Rb3SrPu2O9 [Cm] / r2SCAN shifted to the HSE06 gap / calculated onset energy in excess of the band gap Eg: 0.03 eV / E_onset (direct absorption, α = 10/μm): 3.61 eV / optical absorption coefficient for vertical transitions at a wavelength of 589 nm: 0.00 per μm / ideal solar cell efficiency for a 0.5 μm thick absorber with direct absorption only: 11.9 %